Calculations on CaMnCl6 in C2, #5 with rVV10 yield a largest local magnetic moment (spin contribution) of 2.791 μB.
With DD-PBE0, we obtain for Cu2CdSiSe4 in Pmn2_1, #31 (+2% [100] uniaxial strain) a calculated smallest direct gap of 1.263 eV.
As measured, Si (diamond, Fd-3m) has a highest zone-centre phonon of 520.2 cm⁻¹ (single crystal, 298 K, Raman scattering). With PET-OMAD-S (machine-learned potential), we obtain for open-framework silicon (Si24) (remark: without LO-TO splitting) a highest phonon wavenumber at q = 0 (without LO–TO splitting) of 520 cm^-1.
Calculations on Nb2Ir3 in Immm, #71 with HSE yield a volume of 15 A^3/atom.
With HSE, we obtain for Sc2PN in P4/mmm, #123 (at a pressure of 4.5 GPa) (remark: without LO-TO splitting) a highest phonon wavenumber at q = 0 (without LO–TO splitting) of 474 cm^-1.
With r²SCAN, we obtain for BaSrZr2O6 in Imm2 (remark: doubtful) a hole conductivity effective mass (directional harmonic mean) of 2.375 m_0.
With GGA-PBEsol, we obtain for Cd2HgZn3Se6 in P3m1, #156 (with the lattice vectors of Cd2HgZn3S6) (remark: doubtful) a ⟨ε∞⟩ of 8.362 and a directionally averaged long-wavelength refractive index of 2.892.
Experiment gives SiC (15R, R3m) at ambient pressure a highest zone-centre phonon of 965 cm⁻¹ (Raman). Calculations on 15R-silicon carbide (at a pressure of 15 GPa) with r²SCAN (remark: without LO-TO splitting) yield a highest phonon wavenumber at q = 0 (without LO–TO splitting) of 1006 cm^-1.
With GGA-PBEsol, we obtain for SrAg2Ga in R-3m, #166 (remark: without LO-TO splitting) a highest phonon wavenumber at q = 0 (without LO–TO splitting) of 175 cm^-1.
Calculations on GaAl3P3Sb in Cm, #8 with HISS yield a B0 of 83 GPa.
Calculations on MoMn4 in I4/m, #87 with GGA-PBEsol yield a transverse wave speed cT in a polycrystalline solid of 3.131 km/s and an elastic-constant Debye temperature TD of 462.3 K.
With r²SCAN, we obtain for Sc4Pt4BiSb3 in P-43m, #215 a B0 of 120 GPa.